LaTaNi<sub>2</sub>Ge<sub>2</sub> (P-3m1)
functional: r2SCAN meta-GGA
DOS near E<sub>F</sub> (about ±0.2 eV): 0.703 states/eV per atom
free-carrier plasma energy averaged over all directions: 3.219 eV
in-plane Drude plasma frequency: 3.645 eV
ħω_p,c: 2.122 eV
ρ<sub>0λ</sub> averaged over transport directions: 15.62 10⁻¹⁶ Ω m²
ab-plane ρ × λ: 13.42 10⁻¹⁶ Ω m²

Y5SbAs4 (Immm)
functional: r2SCAN meta-GGA
DOS near E<sub>F</sub> (about ±0.2 eV): 0.088 states/eV per atom

TaAuCuZn (F-43m)
functional: r2SCAN+SOC
DOS near E<sub>F</sub> (about ±0.2 eV): 0.402 states/eV per atom
avg. Fermi velocity v<sub>F</sub>: 4.840 10⁵ m/s

Hf<sub>4</sub>PdZn (Cmmm)
functional: HSE06 hybrid DFT
DOS near E<sub>F</sub> (about ±0.2 eV): 0.316 states/eV per atom

Zr<sub>3</sub>CN<sub>2</sub> (Cm)
functional: DFT (PBEsol)
DOS near E<sub>F</sub> (about ±0.2 eV): 0.540 states/eV per atom
Hill shear modulus: 91.96 GPa
Hill-averaged Young's modulus: 242.6 GPa
free-carrier plasma energy averaged over all directions: 3.394 eV
ρ<sub>0λ</sub> averaged over transport directions: 15.07 10⁻¹⁶ Ω m²
Poisson's ratio (Voigt–Reuss–Hill average): 0.319

ZrCdNAs (R-3m)
functional: PBEsol+SOC
DOS near E<sub>F</sub> (about ±0.2 eV): 0.188 states/eV per atom

TaMoS<sub>3</sub>Te (P3m1)
functional: rVV10
remark: doubtful: two programs disagree under rVV10
DOS near E<sub>F</sub> (about ±0.2 eV): 0.550 states/eV per atom
stiffness matrix element C11: 109.9 GPa

InBPSb (R3m)
functional: r2SCAN meta-GGA
DOS near E<sub>F</sub> (about ±0.2 eV): 0.227 states/eV per atom

V<sub>6</sub>GaSb (Pm-3)
functional: DFT (PBEsol)
DOS near E<sub>F</sub> (about ±0.2 eV): 1.644 states/eV per atom

Lu<sub>3</sub>HfPd<sub>4</sub> (Cm), uniaxially strained by +1.6% along [001]
functional: WC
DOS near E<sub>F</sub> (about ±0.2 eV): 0.585 states/eV per atom

ZrVGa (I4/mmm)
functional: HSE06 hybrid DFT
DOS near E<sub>F</sub> (about ±0.2 eV): 0.704 states/eV per atom
Hill shear modulus: 72.93 GPa
Hill-averaged Young's modulus: 187.3 GPa
stiffness matrix element C11: 185.9 GPa
stiffness matrix element C12: 150.2 GPa
stiffness matrix element C13: 88.84 GPa

WPd<sub>3</sub> (P6<sub>3</sub>/mmc)
functional: r2SCAN+SOC
DOS near E<sub>F</sub> (about ±0.2 eV): 0.745 states/eV per atom